First-principles data

Q: What does r2SCAN give for B_i[0] in Ba2Pd6BSb [C2/m] (30-atom host supercell, chemical potentials taken from the elemental phases)?
A: The E_f is 0.7 eV.

Q: What does PBEsol give for Co_Cu in Cu3NbS3Se [R3m] (1 of 12 replaced)?
A: The total spin magnetic moment of the cell is 2 μ_B and the maximum site-projected spin moment is 1.550 μ_B.

Task: estimate the r2SCAN result for Ga2GeTe [I-42d].
Answer: formation energy -0.2 eV atom⁻¹

Task: estimate the r2SCAN result for a (11-20)-oriented surface of Sc4Pt3Ga [R-3m] (film thickness 11.6 Å).
Answer: average distance from each atom to its closest neighbor 2.740 Å, slab thickness between the outermost nuclei 9.670 Å and min. internuclear distance 2.594 Å

Task: estimate the r2SCAN+D3(BJ) result for V_Si[0] in CaZnSi [P63/mmc] (54-atom host supercell, chemical potentials taken from the elemental phases).
Answer: E_f 2.6 eV

Task: estimate the PET-OMat-S (machine-learned potential) result for Fe5PtPdNi3 [P4mm].
Answer: arithmetic mean of the Voigt and Reuss shear moduli 91.97 GPa, modulus of elasticity (Hill average) 226.2 GPa, c11 301.8 GPa, c12 11.35 GPa, c13 100.9 GPa and c33 224.8 GPa

Q: What does r2SCAN give for Mn_Ca in calcium tungsten oxide [I41/a] (1 of 8 replaced)?
A: The total spin magnetic moment of the cell is 5 μ_B and the maximum site-projected spin moment is 4.551 μ_B.

Q: What does HSE06 give for a (11-20)-oriented surface of YFeGe2 [R-3m] (film thickness 4.0 Å) (remark: not the ground state)?
A: The DOS within ~0.2 eV of E_F is 0.303 states/eV per atom, the spin polarisation of the electronic states near the Fermi level is -36.45 % and the maximum site-projected spin moment is 2.894 μ_B.

Q: What does PBEsol give for Si_Ge[0] in LaIrGe2Si [I4mm] (25 atoms/cell)?
A: The DOS within ~0.4 eV of E_F is 0.323 states/eV per atom.

Task: estimate the r2SCAN result for V2GaSi3 [Fdd2].
Answer: mean nearest-neighbour (NN) distance of silicon for a coordination number of 8 2.650 Å

Q: What does r2SCAN give for SiGe5O12 [Cm] (remark: doubtful)?
A: The direction-averaged hole mass m_h (harmonic mean) is 3.949 mₑ.

Task: estimate the HSE06 result for a (100)-oriented surface of BaHgAsF [P4/nmm] (film thickness 4.4 Å).
Answer: calculated E_g (direct) 1.155 eV

Q: What does HSE06+D3 give for TiSnSe4 [P2/c]?
A: The calculated bandgap energy is 0.7 eV.

Q: What does r2SCAN+rVV10 give for a two-dimensional structure of HgPH3 [P21/m] (1 layer thick)?
A: The cleavage energy E_cl is 0.3 J/m2.

Task: estimate the optB88-vdW result for N_C (next to 1 Si and 3 W) in NbWSi2C4 [P3m1] (1 of 16 replaced) (remark: doubtful: it includes the strain energy of another functional's geometry).
Answer: energy of substitution -1.7 eV

Q: What does r2SCAN give for CuZnP2O7 [C2/c]?
A: The formation energy is -2.0 eV atom⁻¹.

Task: estimate the r2SCAN result for RuCo2Ni2Al5 [P4mm].
Answer: DOS within ~0.2 eV of E_F 0.370 states/eV per atom, spin polarisation of the electronic states near the Fermi level 24.47 % and maximum site-projected spin moment 0.668 μ_B

Task: estimate the PET-MAD-S 1.6 (machine-learned potential) result for Y3AlSe2 [Immm].
Answer: lowest zone-center optical phonon frequency (negative if imaginary) 89.64 cm⁻¹

Q: What does HSE06 give for the (110) surface of Mg2ZnN2 [I4/mmm] (11.1 Å film)?
A: The EA is 3.0 eV.

Q: What does SevenNet-0 (machine-learned potential) give for La5P4S [I4/mmm] (remark: without LO-TO splitting)?
A: The highest-frequency Γ mode without LO–TO splitting is 237 cm⁻¹.

Q: What does r2SCAN give for V_S[0] in FrAg3S2 [P-3m1] (36-atom host supercell, chemical potentials taken from the elemental phases)?
A: The E_f is 2.3 eV.

Q: What does r2SCAN give for Fe_Ir in Mo2Ir3Rh3 [P-6m2] (1 of 9 replaced)?
A: The DOS within ~0.4 eV of E_F is 0.695 states/eV per atom, the spin polarisation of the electronic states near the Fermi level is -0.03 %, the total spin magnetic moment of the cell is 1.453 μ_B and the maximum site-projected spin moment is 2.636 μ_B.

Task: estimate the HSE06 result for Pb_Cu in AgCu2PS4 [Pmn21] (1 of 8 replaced).
Answer: calculated E_gap (HOMO-LUMO) 0.820 eV, total spin magnetic moment of the cell 1 μ_B and maximum site-projected spin moment 0.221 μ_B

Q: What does PET-MAD-S 1.6 (machine-learned potential) give for BaAg2AlSe4 [I222] (remark: doubtful)?
A: The bulk modulus K is 46 GPa.

Task: estimate the r2SCAN+rVV10 result for NaCrF6 [Fm-3m] (remark: doubtful: the run may have ended in a false, metastable or unconverged electronic or spin state).
Answer: DOS within ~0.4 eV of E_F 0.516 states/eV per atom

Task: estimate the HSE06 result for a (100)-oriented surface of PdZn3 [I4/mmm] (film thickness 9.2 Å).
Answer: DOS within ~0.2 eV of E_F 0.271 states/eV per atom

Q: What does PET-OMat-S (machine-learned potential) give for Ni7Ge2Si [I4/mmm]?
A: The lowest zone-center optical phonon frequency (negative if imaginary) is 117.3 cm⁻¹.

Q: What does evGW0@PBEsol give for Bi2Ge2O7 [C2/m]?
A: The calculated bandgap energy is 3.3 eV.

Q: What does PBEsol give for a (110) slab of ScHfZn2 (≈9 Å thick, Hf → Y substitution at the outermost Hf sites)?
A: The DOS within ~0.2 eV of E_F is 1.049 states/eV per atom.

Task: estimate the LDA result for Se_S in CaCu2GeS4 [I-42m] (1 of 16 replaced) (remark: doubtful: it includes the strain energy of another functional's geometry).
Answer: energy of substitution 0.5 eV

Task: estimate the HSE06 result for a (110)-oriented surface of MgAgBi [F-43m] (film thickness 11.7 Å).
Answer: calculated bandgap energy 0.0 eV

Q: What does PBEsol give for Te_Pb[0] (next to 3 S and 3 Te) in Pb4CdSTe4 [C2/m] (30-atom host supercell, chemical potentials taken from the elemental phases)?
A: The E_f is 1.7 eV.